First-principles data

| Formula | Space group | Case | Method | Remark | Result |
|---|---|---|---|---|---|
| gaseous SeF6⁺ | - | doublet, in loosely held pieces, cation of: selenium hexafluoride | ωB97X-D3(BJ) | - | minimum Se-F distance 1.631 Å |
| amorphous Ga₂O₃ (a-Ga₂O₃) | - | Ga atom (neighbours O at 1.83, 1.85 and 1.94 Å; nearest metal Ga at 3.06 Å; 1.91 Å from the defect) with the most spin in its sphere at an O vacancy (charge +1; the missing O was bonded to 3 Ga; nearest metals Ga at 1.9 Å, Ga at 2.2 Å, Ga at 2.6 Å, Ga at 2.7 Å and Ga at 2.9 Å) | HSE06 on r²SCAN geometries | a learned potential made the glass; this form is never the stable one in HSE06 | s-projected atomic spin population (PAW sphere) 0.154 electrons; p component of the local spin magnetization in the PAW sphere 0.113 electrons; l = 2 spin population in the atom's PAW augmentation sphere 0.005 electrons |
| Y–Re pair (neutral atoms, isolated) | - | pair potential normalized to the Coulomb repulsion of the bare nuclei, lowest electronic state obtained | scalar-relativistic r²SCAN | not checked against measurements | screening function χ at an internuclear separation of 0.35 Å 0.0820; screening function χ at an internuclear separation of 0.4 Å 0.0644; screening function χ at an internuclear separation of 0.45 Å 0.0509; screening function χ at an internuclear separation of 0.5 Å 0.0400; screening function χ at an internuclear separation of 0.6 Å 0.0253; screening function χ at an internuclear separation of 0.7 Å 0.0168 |
| NaAuIn2 | Cmcm | r2SCAN structure, axes a < c < b | r²SCAN + spin-orbit coupling + Boltzmann transport with a constant relaxation time | the same calculation in r2SCAN missed its lab check on Hall coefficients for a constant mean free path; the mean Hall coefficient's sign depends on the scattering that is assumed | initial slope dρ_H/dB of the ordinary Hall resistivity for B ∥ a at 295 K (negative if electron-like) -2.11 ×10⁻¹⁰ m³/C; ordinary Hall coefficient for B ∥ b and ω_cτ ≪ 1 at 295 K (R_H < 0 for electrons) 0.329 ×10⁻¹⁰ m³/C; initial slope dρ_H/dB of the ordinary Hall resistivity at 295 K for B ∥ c (negative if electron-like) 1.69 ×10⁻¹⁰ m³/C; ordinary ⟨R_H⟩ (295 K, B → 0, orientation average) -0.028 ×10⁻¹⁰ m³/C |
| wurtzite GaN with 8.33% Sr and 8.33% Sn on the cation sublattice | - | fully relaxed Ga₄₀Sr₄Sn₄N₄₈ supercell, one special quasi-random structure | HSE06 on r²SCAN+rVV10 geometries | this method missed its lab check | calculated bandgap (counting any defect levels) 2.1 eV |
| CH₃CCHC(CH₂)O* → CH₃CCHCCH₂* + O* on the Si-terminated NiSi₂(111) surface | - | - | r²SCAN+rVV10//rev-vdW-DF2 | not checked against measurements | reaction energy for separately adsorbed reactants and products 0.24 eV |
| ionizing collision of an electron with a free CFCl₂Br molecule producing CFClBr + Cl⁺ + 2e | - | - | B2GP-PLYP-D3(BJ)//ωB97X-D3(BJ) | this method's mean absolute error is over its lab check's limit | thermochemical onset at 0 K 15.97 eV |
| substitutional Mg on the Ta site in amorphous Ru₃₇Ta₃₇N₂₆ | - | site-averaged | PBEsol on r²SCAN geometries | not checked against measurements; a learned potential made the glass; only 2 sites gave a value | E_sub (vs. bulk Mg and bulk Ta) 1.20 eV |